DFT results

a Zn2Ba(110) slab (No. 74) (4.2-Å-thick slab) was studied in AM05, where its calculated electronic band gap equals 0.00 eV.
AlZnY2 (No. 123) was studied in HSE06, where its calculated electronic band gap equals 0.00 eV.
Within HSE06, FeAs4 (C2/m) (remark: doubtful) is found to have a calculated electronic band gap of 0.71 eV.
WMoS3Se (Pmc21) was studied in HSE06+D3, where its calculated electronic band gap equals 1.58 eV.
Within HSE06+D3, a two-dimensional (2D) nanosheet of MgCaP2Se6 (No. 146) (4 monolayers) is found to have a calculated electronic band gap of 3.16 eV.
Within HISS, a sheet of TiSn2S2Se4 (C2/m) (1 layer) is found to have a calculated electronic band gap of 1.01 eV.
Within HSE06, a CuIr2La2(100) slab (No. 71) (8.6-Å-thick slab) is found to have a calculated electronic band gap of 0.00 eV.
Within HSE06, Sr8S2TeSe5 (No. 71) is found to have a calculated electronic band gap of 2.92 eV.
Within PBEsol, Ga4InSb5 (No. 82) is found to have a calculated electronic band gap of 0.00 eV.
Within HSE06, Ta3W2Mo2 (P-1) is found to have a calculated electronic band gap of 0.00 eV.
a CdZn2Te3(100) slab (No. 36) (19.7-Å-thick slab) was studied in HSE06, where its calculated electronic band gap equals 2.29 eV.
A (11-20)-oriented surface of caesium hexafluoroplatinate(IV) (No. 164) (9.3-Å-thick slab) was studied in HSE06, where its calculated electronic band gap equals 4.45 eV.